compound  symmetry  functional  result
SrCuInTe3  P21/m  r2SCAN+rVV10  n-type DOS effective mass 0.47 m0; effective density of states at the conduction band edge at 300 K 8.1e+18 per cm³; CB1–CB2 separation 0.61 eV; hole mass 0.61 m0; density of states effective mass of holes 2.7 m0; effective valence band density of states (300 K) 1.1e+20 per cm³
KScSiS4  P2_1  r²SCAN  n-type DOS effective mass 3.7 m0; effective density of states at the conduction band edge at 300 K 1.8e+20 per cm³; CB1–CB2 separation 0.18 eV; hole mass 2.2 m0; density of states effective mass of holes 3.9 m0; effective valence band density of states (300 K) 1.9e+20 per cm³
C6H6CdN4  P-1  r2SCAN+rVV10  n-type DOS effective mass 9.4 m0; effective density of states at the conduction band edge at 300 K 7.2e+20 per cm³; CB1–CB2 separation 0.00 eV; density of states effective mass of holes 14 m0; effective valence band density of states (300 K) 1.4e+21 per cm³; energy separation ΔE to the next valence band 0.18 eV
Cr4Si4O13  P-1  r2SCAN+U  n-type DOS effective mass 7.7 m0; effective density of states at the conduction band edge at 300 K 5.4e+20 per cm³; ΔE to next CB (same spin) 0.02 eV; density of states effective mass of holes 21 m0; effective valence band density of states (300 K) 2.4e+21 per cm³; separation of the two highest valence bands in the VBM spin channel 0.00 eV